Computed values

- Ca2YLu3O8 in Cm: DFT-HSE06 (remark: doubtful: it includes the strain energy of another functional's geometry) energy of mixing from CaLu2O4 and CaY2O4 in the Cmcm structure 0.352 meV/atom
- Ca2LuO8Y3 in Cm, monoclinic: DFT-PBEsol energy of mixing from CaLu2O4 and CaY2O4 in the Cmcm structure 0.896 meV/atom